First-principles data

We ran r²SCAN+U on Ag2PbNpI8 (space group P-1) and found that its abs(m$_{spin}$) on Np (SOC) is 3.06 μ_B. We ran r²SCAN+rVV10 on K$_2$PaSb$_2$Se$_6$ (space group C2/m, monoclinic) and found that its abs(m$_{spin}$) on Pa (SOC) is 0.89 μ_B. We ran r2SCAN meta-GGA on Pu2O2Se (space group P-3m1) and found that its abs(m$_{spin}$) on Pu (SOC) is 4.18 μ_B and its net μ$_{spin}$ (SOC) is 9.69 μB per formula unit. We ran r2SCAN meta-GGA on Ra$_2$MgPuO$_6$ (space group Fm$\bar{3}$m, cubic) and found that its abs(m$_{spin}$) on Pu (SOC) is 1.87 μ_B. We ran r2SCAN meta-GGA on Fr$_2$PaF$_6$ (space group P$\bar{3}$m1, trigonal) and found that its abs(m$_{spin}$) on Pa (SOC) is 0.73 μ_B and its net μ$_{spin}$ (SOC) is 0.95 μB per formula unit. We ran r2SCAN meta-GGA on YHfIn (space group P4/nmm, tetragonal) and found that its abs(m$_{spin}$) on Hf (SOC) is 0.23 μ_B. When Eu3AuO6 (space group P-1) is calculated with r2SCAN meta-GGA, the abs(m$_{spin}$) on Eu (SOC) is 5.93 μ_B and the net μ$_{spin}$ (SOC) is 17.92 μB per formula unit. We ran r²SCAN+rVV10 on Na$_2$CdPaSe$_4$ (space group P2/m, monoclinic) and found that its abs(m$_{spin}$) on Pa (SOC) is 0.89 μ_B. When RbRhUSe$_3$ (space group Cmcm, orthorhombic) is calculated with r²SCAN+rVV10, the abs(m$_{spin}$) on Rh (SOC) is 0.25 μ_B and the abs(m$_{spin}$) on U (SOC) is 1.41 μ_B. We ran r2SCAN meta-GGA on TlCr$_2$V$_3$S$_8$ (space group Cm, monoclinic) and found that its abs(m$_{spin}$) on Cr (SOC) is 2.72 μ_B, its abs(m$_{spin}$) on V (SOC) is 1.60 μ_B and its net μ$_{spin}$ (SOC) is 4.00 μB per formula unit. When KLiU$_2$S$_4$ (space group Cmcm, orthorhombic) is calculated with r2SCAN meta-GGA, the abs(m$_{spin}$) on U (SOC) is 2.41 μ_B and the net μ$_{spin}$ (SOC) is 5.74 μB per formula unit. When uranium tetraboride (UB$_4$) (space group P4/mbm, tetragonal) is calculated with r2SCAN meta-GGA, the abs(m$_{spin}$) on U (SOC) is 1.59 μ_B. We ran r²SCAN+rVV10 on SrRhBi$_2$ (space group P4/nmm, tetragonal) and found that its abs(m$_{spin}$) on Rh (SOC) is 0.33 μ_B and its net μ$_{spin}$ (SOC) is 0.38 μB per formula unit. We ran r2SCAN meta-GGA on BiNiSe (space group Pmn21) and found that its abs(m$_{spin}$) on Ni (SOC) is 0.44 μ_B and its net μ$_{spin}$ (SOC) is 0.49 μB per formula unit. When W$_3$Mn$_{20}$C$_6$ (space group R$\bar{3}$m, rhombohedral) is calculated with r2SCAN meta-GGA, the abs(m$_{spin}$) on C (SOC) is 0.16 μ_B. When Tl$_2$MnBr$_5$ (space group P4/mmm, tetragonal) is calculated with r²SCAN+U+rVV10, the abs(m$_{spin}$) on Mn (SOC) is 4.09 μ_B and the net μ$_{spin}$ (SOC) is 4.01 μB per formula unit. We ran r²SCAN+U on NaUI4Br2 (space group C2) and found that its abs(m$_{spin}$) on U (SOC) is 1.29 μ_B. We ran r²SCAN+U on Cs$_2$TlFeF$_6$ (space group Fm$\bar{3}$m, cubic) and found that its abs(m$_{spin}$) on Fe (SOC) is 4.08 μ_B. When Mn$_2$Rh$_3$Pt$_3$ (space group Pmmm, orthorhombic) is calculated with r2SCAN meta-GGA, the abs(m$_{spin}$) on Mn (SOC) is 3.92 μ_B. We ran r²SCAN+U on Cs2TlNpCl6 (space group Pmmn) and found that its abs(m$_{spin}$) on Np (SOC) is 3.56 μ_B and its net μ$_{spin}$ (SOC) is 3.88 μB per formula unit. When Rb$_4$TeI$_7$ (space group C2/m, monoclinic) is calculated with r²SCAN+rVV10, the abs(m$_{spin}$) on Te (SOC) is 0.25 μ_B. We ran r²SCAN+U on RbCoPuCl$_6$ (space group P312, trigonal) and found that its abs(m$_{spin}$) on Co (SOC) is 2.69 μ_B, its abs(m$_{spin}$) on Pu (SOC) is 4.56 μ_B and its net μ$_{spin}$ (SOC) is 1.86 μB per formula unit. When RbTl$_2$Cu$_2$F$_7$ (space group I4/mmm, tetragonal) is calculated with r2SCAN meta-GGA, the abs(m$_{spin}$) on Cu (SOC) is 0.74 μ_B. We ran r2SCAN meta-GGA on Ti6Au2ON (space group Fm-3m) and found that its abs(m$_{spin}$) on Ti (SOC) is 0.35 μ_B and its net μ$_{spin}$ (SOC) is 3.27 μB per formula unit. When FrEuZnTe$_3$ (space group Cmcm, orthorhombic) is calculated with r²SCAN+rVV10, the abs(m$_{spin}$) on Eu (SOC) is 6.54 μ_B. We ran r2SCAN meta-GGA on Ni4PdPt4 (space group I4/mmm) and found that its abs(m$_{spin}$) on Ni (SOC) is 0.98 μ_B, its abs(m$_{spin}$) on Pd (SOC) is 0.14 μ_B, its abs(m$_{spin}$) on Pt (SOC) is 0.21 μ_B and its net μ$_{spin}$ (SOC) is 4.57 μB per formula unit. We ran r²SCAN+rVV10 on Rb$_2$MnSc$_2$Te$_6$ (space group C2/m, monoclinic) and found that its abs(m$_{spin}$) on Mn (SOC) is 3.74 μ_B and its net μ$_{spin}$ (SOC) is 3.16 μB per formula unit. When MnIrGe$_2$ (space group Pmmn, orthorhombic) is calculated with r2SCAN meta-GGA, the abs(m$_{spin}$) on Mn (SOC) is 3.25 μ_B and the net μ$_{spin}$ (SOC) is 3.18 μB per formula unit. We ran r2SCAN meta-GGA on HfMnCo$_2$Ir$_2$Al$_2$ (space group P$\bar{4}$m2, tetragonal) and found that its abs(m$_{spin}$) on Mn (SOC) is 3.35 μ_B, its abs(m$_{spin}$) on Co (SOC) is 1.23 μ_B and its net μ$_{spin}$ (SOC) is 5.06 μB per formula unit. When HfMnGe (space group I4/mmm, tetragonal) is calculated with r2SCAN meta-GGA, the abs(m$_{spin}$) on Mn (SOC) is 3.51 μ_B. When Tl$_2$InPuBr$_6$ (space group P2$_1$/c, monoclinic) is calculated with r²SCAN+U, the abs(m$_{spin}$) on Pu (SOC) is 4.64 μ_B and the net μ$_{spin}$ (SOC) is 4.85 μB per formula unit. When CrCmS$_3$ (space group Pnma, orthorhombic) is calculated with r2SCAN meta-GGA, the abs(m$_{spin}$) on Cr (SOC) is 2.69 μ_B and the absolute local spin moment on curium including SOC is 6.58 μ_B.